{"compound": "gas-phase dissociation Ta(NtBu)(NEt2)⁺ (rearranged) → Ta(NEt2)⁺ (rearranged) + NtBu", "method": "ωB97M-V//ωB97X-D3(BJ)", "remark": "not checked against measurements; a ground state's spin is unsure", "dissociation energy at 0 K [eV]": 6.44}
{"compound": "non-crystalline In–Ga–Zn oxide with [In]:[Ga]:[Zn] = 4:2:3", "system": "O atom (bonded to 3 In and 1 Ga; 2.65 Å from the defect) at interstitial H (charge +1; as a hydroxyl; nearest metals In at 2.7 Å, Ga at 2.7 Å, In at 2.8 Å, In at 2.8 Å and Ga at 3.2 Å)", "method": "r2SCAN meta-GGA", "remark": "such values missed their lab check; a learned potential made the glass", "quadrupole coupling C_Q of ¹⁷O [MHz]": -2.80, "field-gradient asymmetry η": 0.31}
{"compound": "aqueous cleavage of the Ti-N bond of Ti(OOH)(OH)2-NHTi(OH)3 (a cluster model of titanium nitride in peroxide) by HF2⁻", "system": "pathway with the entering group first bound to the metal, at 1 M etchant with 3 more explicit waters", "method": "PBE0-D3(BJ)/SMD//B3LYP-D4", "remark": "this method missed its lab check; includes the metal's uptake of water; the metal may hold too few waters; forms with a further bridge, which can be much lower, were left out", "Gibbs energy of the reactant complex relative to the separated reactants (25 °C) [kJ/mol]": 1.7, "Gibbs energy of the first transition state relative to the separated reactants (Ti-F forms and H transfer, 25 °C) [kJ/mol]": 24.9, "Gibbs energy of the first intermediate relative to the separated reactants (with the bond whole and a new group other than water on the metal, 25 °C) [kJ/mol]": -21.8, "Gibbs energy of the second transition state relative to the separated reactants (Ti-F forms, 25 °C) [kJ/mol]": 0.6, "Gibbs energy of the second intermediate relative to the separated reactants (with the bond whole and a new group other than water on the metal, 25 °C) [kJ/mol]": -49.1, "Gibbs energy of the third transition state relative to the separated reactants (Ti-N breaks, 25 °C) [kJ/mol]": -26.1}
{"compound": "protonolysis reaction AlCl3(g) + HI(g) → AlCl2I(g) + HCl(g)", "method": "ωB97M-V//ωB97X-D3(BJ)", "remark": "this method missed its lab check on activation energies; the saddle lies below the separated products", "activation enthalpy at 298 K (from separated reactants, singlet path) [kJ/mol]": 3.3}
{"compound": "rock salt ZnO with Ca on 25% of the cation sites", "system": "stress-free, one quasi-random Zn36Ca12O48 cell", "method": "HSE06 on r2SCAN+rVV10 geometries", "remark": "the same calculation in r2SCAN+rVV10 missed its lab check", "energy relative to the wurtzite phase [meV per formula unit]": 150.9}
{"compound": "Al", "space_group": "Fm-3m", "system": "Ru_Al-N_i pair, 108-site supercell, pair distance 2.13 Å, no shared host neighbors, N coordinated to 3 Al", "method": "r2SCAN meta-GGA", "shortest N-Al distance [Å]": 1.82}
{"compound": "InGaZnO4 (amorphous, quench rate = 3 K/ps)", "system": "O atom (neighbours Zn at 1.96 Å (which has 4 O), In at 2.04 Å (4 O), In at 2.13 Å (6 O), Zn at 2.15 Å (3 O); 2.62 Å from the defect) at an O vacancy (charge 0; the missing O was bonded to 1 In, 1 Ga and 2 Zn; nearest metals Zn at 1.7 Å, Ga at 1.8 Å, Zn at 2.3 Å, In at 2.4 Å and Zn at 2.9 Å)", "method": "r2SCAN with half a core hole", "remark": "such values missed their lab check; a learned potential made the glass", "shift of the onset of the O K-edge absorption (relative to the same atom without the defect) [eV]": -0.46, "shift of the centroid of the O K-edge absorption (relative to the same atom without the defect) [eV]": -0.28}
{"compound": "ordered PbZr0.5Ti0.5O3", "space_group": "R3m", "system": "Mo_Zr", "method": "r2SCAN with HSE06 band edges", "remark": "a charge may not be stable; such peaks were too low in GaN", "emission peak if radiative (hole capture at charge +1) [eV]": 1.41}
{"compound": "Si-terminated tetragonal WSi2(112) with one W atom 5.1 Å below the surface replaced by Hf", "method": "BEEF-vdW on rescaled rev-vdW-DF2 geometries", "remark": "the same calculation in rev-vdW-DF2 missed its lab check on pure metals", "substitution energy (Hf taken from solid Hf, W returned to solid W) [eV]": 0.40}
{"compound": "tetragonal rutile O2Sn", "system": "W_i", "method": "HSE06 hybrid DFT", "remark": "a lower state may be missing; spin-orbit coupling matters here, and is left out; less sure for a partly filled d or f shell; a charge may not be stable; the host's gap may be too narrow; the guest may have taken a host atom's site; this method missed its lab check", "transition level above valence band (+5/+4) [eV]": 1.13, "transition level below conduction band (+5/+4) [eV]": 1.74}
{"compound": "gaseous SiCl3", "system": "name: silicon trichloride", "method": "PBE0-D3(BJ)//ωB97X-D3(BJ)", "remark": "not checked against measurements", "vertical ionization energy [eV]": 9.20, "vertical electron affinity [eV]": 1.80, "anion vertical detachment energy [eV]": 3.62}
{"compound": "N5Ta3", "space_group": "Cmcm", "system": "Sb_Ta, 8f Wyckoff site, 6 N neighbours, mean distance 2.09 Å", "method": "r2SCAN meta-GGA", "distance from the Sb atom to its nearest neighbour, N (charge 0) [Å]": 2.00, "displacement of the Sb atom from the lattice site (charge 0) [Å]": 0.05}